DFT results

crystal	symmetry	system	method	remark	result	lab value
Cs₂PtF₄Cl₂(100) surface	I4/mmm	7.0 Å thick film	MGGAC	-	ionization potential (IP) 7.4 eV	-
KInTe₂	I4/mcm	-	PBEsol	-	c44 9.98 GPa; Poisson's ratio from the Hill-averaged bulk and shear moduli 0.247; longitudinal wave speed cL in a polycrystal 2.616 km/s; polycrystalline transverse sound velocity 1.516 km/s; elastic Debye temperature θD 155.7 K	-
Zr₃O₂	-	(101̄1)-oriented slab, thickness of about 12 Å, with substitution of the outermost Zr by Hf	PBEsol	-	electronic DOS in a window of about ±0.2 eV centered on the Fermi energy 0.553 states/eV per atom	-
Zr₆NbRh₅(001) surface	Immm	13.7 Å thick film	HSE06	-	electron work function 4.0 eV	-
Heusler NbNi₂Ga(110) surface	Fm3̄m	4.2 Å thick film	vdW-DF-cx	-	electronic DOS in a window of about ±0.2 eV centered on the Fermi energy 0.842 states/eV per atom	-
Rb₄Sn₂Te₉I	Cm	intermediate pair configuration	HSE06	doubtful: it includes the strain energy of another functional's geometry	E_int of the pair (< 0 for attraction) -0.563 eV	-
chalcopyrite zinc silicon diphosphide	I4̄2d	Ru dopant on a Zn site (Ru_Zn), doped with 10% ruthenium	PBEsol+SOC	-	M_tot per cell 1.994 μ_B; maximum local spin moment 0.785 μ_B; maximum absolute site-resolved orbital moment m_orb 0.018 μ_B	-
LaPd₄Sn₆(001) surface	I4̄2m	10.0 Å thick film	r2SCAN	-	electronic DOS in a window of about ±0.2 eV centered on the Fermi energy 0.379 states/eV per atom	-
Hf₃TiTe₈	R3̄m	-	PET-OMat-S (machine-learned potential)	doubtful: it includes the strain energy of another functional's geometry	heat of formation -0.8 eV/atom	-
stannite Cu2CdGeSe4	I-42m	As substituting for Ge, 1 in 5	PBEsol	doubtful: the moment doesn't fit the electron count, so bands are partly filled on this k-mesh	computed largest gap near EF 0.210 eV; computed HOMO-LUMO gap 0.000 eV	undoped Cu2CdGeSe4 (α, stannite type, I-42m): band gap = 1.2 eV
La₂Co₄Ge₃As	P4mm	-	r2SCAN	-	electronic DOS in a window of about ±0.4 eV centered on the Fermi energy 0.638 states/eV per atom; spin polarisation of the electronic states near the Fermi level -1.70 %; maximum local spin moment 1.028 μ_B	-
ScZr7	Immm	neutral Zr vacancy (next to 2 Sc and 9 Zr), 24-atom cell, Zr-rich	HSE06	doubtful: it includes the strain energy of another functional's geometry	formation energy 2.0 eV	-
CsGaCl₃(010) surface	P1̄	19.9 Å thick film	PBEsol	-	electron affinity (EA) 2.1 eV	-
MoPd2Au2	P-3m1	(10-10) surface, 9.7 Å film	r²SCAN+SOC	-	computed band-gap energy 0.0 eV	-
copper(II) metavanadate	P1̄	-	SCAN0	-	computed band-gap energy 4.6 eV	-
wurtz-stannite Cu₂HgSiS₄	-	Te dopant on a Si site (Te_Si), 1 of 4 replaced	HSE12s	-	computed largest gap near EF 1.620 eV; computed HOMO-LUMO gap 1.620 eV	-